LaZn3As3 (space group Pnma) / r2SCAN+rVV10 / shear modulus: 41 GPa / Young's modulus: 104 GPa
Mg3WO6 (space group P21/c), (001) surface / r2SCAN / surface energy: 1.31 J/m2
monoclinic Ti₂MnNiLi₂O₈ (space group #12) / r2SCAN+U / shear modulus: 71 GPa / Young's modulus: 181 GPa
β-MoB (space group Cmcm), (111) surface / r2SCAN+rVV10 / work function: 4.83 eV